{"compound": "InSnSb", "space_group": "P6₃mc", "method": "r2SCAN+D3(BJ)", "cell volume per atom [Å³ per atom]": 29}